First-principles data

| Formula | System | Theory | Remark | avg. bond length of surface O (CN = 3) [angstrom] | Bader partial charge averaged over surface oxygen atoms bridging 3 cations [e] |
|---|---|---|---|---|---|
| a free-standing (110) film of 6 cation layers cut from tetragonal (P42/nmc) Hf0.5Zr0.5O2 | indexed on a 3.6 × 3.6 × 5.2 Å cell, Hf and Zr in alternate planes, with 2 × (O replaced by NH) on each face per 26 Å² cell | r2SCAN+rVV10 | not checked against measurements; it may have no barrier to the lower form; only metastable | 2.13 | -1.34 |